First-principles data

RPBE//rev-vdW-DF2 gives an adlayer of CHC on Ru(10-15) (1.35 nm² cell) (remark: at best metastable in rev-vdW-DF2; a forced packing, past saturation) a mean energy of formation per adsorbate from CH$_{4}$(g) and H$_{2}$(g) at 11.8 per nm² of 3.49 eV.
optB88-vdW//rev-vdW-DF2 gives surface-bound SiF on the (111) facet of rhodium (cell cross-section 1.01 nm^2) (remark: the surface itself rearranges; at best metastable in rev-vdW-DF2) a mean energy of formation per adspecies at a surface density of 15.9 nm⁻², relative to HF(g), SiH$_{4}$(g) and H$_{2}$(g) of -1.71 eV.
rev-vdW-DF2 predicts that the NH adlayer on the Mo/Si-terminated (110) surface of tetragonal MoSi$_{2}$ (cell cross-section 1.25 nm^2) (remark: not checked against measurements; the surface itself rearranges) has a mean energy of formation per adsorbate from NH$_{3}$(g) and H$_{2}$(g) at 11.2 per nm² of -0.10 eV.